Calculated properties

compound & space group & system & functional & result \\
\hline
orthorhombic SrCuO$_{2}$ & - & (111) slab & r²SCAN+U & surface energy per unit area 0.83 J/m^2 \\
Cd$_{15}$Be$_{8}$RuO$_{24}$ (cadmium beryllium ruthenium oxide) & P1 & - & r²SCANh & atomic volume 11.9 A^3/atom \\